Simulation summary

[WC] ZnHfO3 (R3c, rhombohedral): volume = 11.4 Å³/atom
[r2SCAN] AgLaZnIn2 (I-4m2, tetragonal): resistivity times mean free path, ρλ (along c) = 13.18 10⁻¹⁶ Ω m²
[r2SCAN+D3(BJ)] NbVS5 (P21/m, monoclinic): density = 3.320 g/cm³, mean distance to the nearest neighbour = 2.207 Å, lattice constant a = 7.680 Å, lattice constant b = 4.586 Å, lattice constant c = 8.639 Å, β of the conventional cell = 90.71 °
[PBEsol] V4Pt (R-3m, rhombohedral): formation energy = -0.29 eV/atom
[PBEsol] Pd2GeSb (Pmc21, orthorhombic): phonon-limited resistivity at 300 K = 28.9 μΩ cm
[PBEsol] La3AuGa2 (P4/mmm, tetragonal), (001) biaxial strain, ε∥ = -2.25%, ε⊥ = 0: density of states within about 0.2 eV of the Fermi level = 0.821 states/eV per atom, energy relative to the unstrained cell = 11.60 meV/atom, mean in-plane stress, positive in tension = -3.381 GPa
[PBEsol] LiICl2 (P63/mmc, hexagonal) (remark: doubtful): static dielectric constant = 12.0
[MS2] Li2Nb2Se3S (P3m1, trigonal): mean electron effective mass = 0.55 m_e
[PBEsol] BaCa3P4As4 (Cm, monoclinic): highest zone-centre vibration of the computed cell = 383.7 cm⁻¹, energy of mixing from BaPAs and CaPAs in the P21/m structure = 29.96 meV/atom
[GW (G0W0 from r2SCAN)] SnZrF6 (R-3, rhombohedral): computed smallest direct gap = 7.402 eV
[PBEsol] HfTa2WO10 (P4mm, tetragonal), shear strain of +3.6% between the [110] and [001] directions: lowest optical phonon at the zone centre (negative if imaginary) = 28.62 cm⁻¹
[r2SCAN] SrCu2SiS3Se (P1), +0.8% biaxial strain in the (001) plane: volume = 21.5 Å³/atom